Computed values

isotropic Eliashberg theory in r2SCAN gives LuPdSn (space group P6̄2m, No. 189) a superconducting temperature by isotropic Eliashberg theory of 0.0 K.
isotropic Eliashberg theory in r2SCAN gives DyAgIn₂ (space group I4/mmm, No. 139) a superconducting temperature by isotropic Eliashberg theory of 0.0 K.